Simulation summary

zinc blende GaAs in F-43m, Te–Be defect pair (Te$_{As}$–Be$_{Ga}$), defect charge of 0 by r2SCAN -> q$_{Bader}$(As) averaged over 3 atoms 2.9 Å from the defect center -0.94 e, q$_{Bader}$(Ga) averaged over 3 atoms 3.3 Å from the defect center 0.65 e, q$_{Bader}$(Ga) averaged over 5 atoms 4.1 Å from the defect center 0.67 e, q$_{Bader}$(Ga) averaged over 3 atoms 4.9 Å from the defect center 0.66 e, q$_{Bader}$(As) averaged over 2 atoms 5.2 Å from the defect center -0.66 e
clean InAs(110), surface As atom (bonded to 3 In, and to Hf of the adsorbate; 0.4 Å below the adsorbate-free surface's top heavy atom) beside the adsorbed product of the step HfCl4 → HfCl3* + Cl*, surface coverage 0.64 nm⁻² by r2SCAN on r2SCAN+rVV10 geometries (remark: the product may have lower forms) -> ground-state partial charge on As from Bader analysis -1.02 e, Bader charge of As with the core hole (hole charge included) -0.95 e
Ru in P6$_3$/mmc, cleavage through a sheet of As on Ru sites in the (0001) plane, arsenic sheet concentration 3.95/nm², equivalent to 1 in every 4 primitive planar cells, neutral supercell, split at an interlayer distance of 2.13 Å and then relaxed, As on the exposed face by r2SCAN (remark: r2SCAN probably overstates the clean faces' magnetism) -> Bader charge on As -0.12 e, minimum As-Ru distance 2.556 Å, height of arsenic relative to the outermost substrate atom 0.13 Å